We ran PBEsol (partly with r²SCAN force constants) + T-matrix and Boltzmann transport on Nb on Si's site in beta-Si3N4 (P63/m) (charge +1, no free-carrier scattering, 1e20 defects/cm³, averaged over directions) (remark: the same calculation in r2SCAN missed its lab check on dopants that give free carriers; the defect's scattering is probably a little low; may not be converged in the phonon mesh; this method makes the pure crystal's conductivity far too high) and found that its added thermal resistivity at 300 K is 9.5 m K/kW.